Crystal; Case; Functional; Remark; Ga 1s binding energy shift in the initial-state approximation, relative to the Ga mean in the pristine film [eV]; Initial-state ΔBE(Ga 1s) vs. the same atom without the defect [eV]
amorphous In-Ga-O with In:Ga = 2:1; "Ga atom (bonded to 4 O; 2.94 Å from the defect) at an O vacancy holding one H (charge -1; as H on metal; the missing O was bonded to 4 In; nearest metals In at 2.1 Å, In at 2.2 Å, In at 2.3 Å, In at 2.4 Å and Ga at 2.7 Å)"; r2SCAN; "not checked against measurements; a learned potential made the glass; it may ionize in a larger cell; metals trap two of the electrons, and in HSE06 such forms are almost never as stable as charge +1; without the cell's charged background, about 0.2 eV higher per unit of positive charge; with the core hole its sign may differ"; 0.27; 0.06
non-crystalline In–Ga–Zn oxide with [In]:[Ga]:[Zn] = 3:2:1; "Ga atom (bonded to 4 O; 3.31 Å from the defect) at an O vacancy holding one H (charge +1; as H on metal; the missing O was bonded to 2 In, 1 Ga and 1 Zn; nearest metals Ga at 1.9 Å, Zn at 2.1 Å, In at 2.3 Å, In at 2.7 Å and In at 3.2 Å)"; r2SCAN; "not checked against measurements; a learned potential made the glass; without the cell's charged background, about 0.2 eV higher per unit of positive charge; with the core hole its sign may differ"; 0.00; 0.10
non-crystalline In–Ga–Zn oxide with [In]:[Ga]:[Zn] = 3:1:1; "Ga atom (bonded to 5 O; 3.99 Å from the defect) at interstitial H (charge +1; as a hydroxyl; nearest metals In at 2.4 Å, Zn at 2.5 Å, Zn at 2.6 Å, In at 2.6 Å and In at 2.6 Å)"; r2SCAN; "not checked against measurements; a learned potential made the glass; without the cell's charged background, about 0.2 eV higher per unit of positive charge; with the core hole its sign may differ"; 0.11; 0.06
amorphous Ga2O3; "Ga atom (bonded to 4 O; 3.54 Å from the defect) at interstitial H (charge +1; as a hydroxyl; nearest metals Ga at 2.4 Å, Ga at 2.4 Å, Ga at 2.8 Å, Ga at 3.0 Å and Ga at 3.3 Å)"; r2SCAN; "not checked against measurements; a learned potential made the glass; without the cell's charged background, about 0.2 eV higher per unit of positive charge; with the core hole its sign may differ"; -0.14; 0.08
amorphous Ga-Zn-O with Ga:Zn = 1:1; "Ga atom (with a share of the trapped electrons; neighbours O at 1.88, 1.91 and 1.92 Å; nearest metal Ga at 2.54 Å; 1.66 Å from the defect) at an O vacancy (charge 0; the missing O was bonded to 2 Ga and 1 Zn; nearest metals Ga at 1.5 Å, Ga at 1.7 Å, Zn at 2.5 Å, Ga at 3.5 Å and Ga at 3.8 Å)"; r2SCAN; "not checked against measurements; a learned potential made the glass; with the core hole its sign may differ"; 0.44; 0.23
amorphous Ga-Zn-O with Ga:Zn = 5:1; "Ga atom (bonded to 5 O; 3.88 Å from the defect) at interstitial H (charge -1; as H on metal; nearest metals Ga at 1.6 Å, Ga at 1.6 Å, Ga at 2.9 Å, Ga at 3.0 Å and Ga at 3.3 Å)"; r2SCAN; "not checked against measurements; a learned potential made the glass; usually not the lowest form at this charge; without the cell's charged background, about 0.2 eV higher per unit of positive charge; with the core hole its sign may differ"; -0.12; 0.13